DFT results

crystal & symmetry & theory & result \\
\hline
(001)-oriented TiV4RuAg2 surface & P4/nmm, No. 129 & DFT-PBEsol & work function 4.5 eV \\
Nb3W2Si3C & P63/mcm & DFT-r2SCAN & ρ 9.76 g/cm3; E_compound − E_competing phases -10 meV per atom; cohesive energy (E_coh) 6.84 eV per atom; electronic DOS g(EF) 0.54 per eV per atom \\
Mg2MoN3 & C2/m, No. 12 & DFT-r2SCAN & K0 185 GPa \\
AgGa5S8 & P-4, No. 81 & DFT-HSE06 & computed band gap 2.2 eV \\